First-principles data

r2SCAN+rVV10 with HSE06 band edges run on TaMoN(001)/calcium sulfide (100) stack (remark: this method failed a lab check: a barrier's change between two metals on one substrate) finished: n-type Schottky barrier = 0.341 eV, p-type Schottky barrier = 3.05 eV
r2SCAN+rVV10 with HSE06 band edges run on film of titanium dioxide (112) [I41/amd] on iron disulfide (100) finished: VBO (TiO2 − FeS2) = -1.96 eV, CBO (TiO2 − FeS2) = -0.603 eV